According to PBEsol ΔSCF on r²SCAN geometries, substitutional P on the Si site neighboring substitutional Zr on the Si site (P_Si–Zr_Si) in low quartz (SiO2) (charge +1, atom: O with 1 P at 1.51 Å and 1 Zr at 2.03 Å, 1.5 Å from the defect) (remark: such values missed their lab check) has an O 1s core-level shift relative to the perfect crystal of 1.44 eV.